formula	space group	case	theory	remark	result	measured
Ni2GeSi	Pmc21	+1.5% biaxial strain in the (001) plane	DFT-PBEsol	-	volume per atom 13 Å³ per atom	-
rhombohedral Mn3PO4F3	R3	-	PBE+U	-	heat of formation -2.6 eV per atom	-
Co3Ni5Si8	Pm	+2% uniaxial strain along [001], other dimensions held	LAK	-	density of states N(E) averaged over approximately E_F ± 0.4 eV 0.311 states/eV per atom	-
hexagonal WP	P63mc	-	RPBE	doubtful	⟨v_F⟩ 4.265 10⁵ m/s	-
PbSi3C2Ge2	P3m1	-	PET-MAD-S 1.6 (machine-learned potential)	-	bulk elastic modulus 88 GPa	-
HfSe2	-	ultrathin sheet	HSEsol	-	ionization potential 6.0 eV	-
orthorhombic KBiTi2O6	Amm2	-	LAK	-	computed band-gap energy 3.1 eV	K0.5Bi0.5TiO3 (alloy, P4mm): optical gap = 3.01 eV (ceramic, direct, UV-visible)
monoclinic Al4N3F3	C2	-2% biaxial strain in the (001) plane	DFT-PBE	-	distance from aluminum to the furthest atom in its first coordination sphere 2.077 Å; (001) out-of-plane strain 1.159 %	-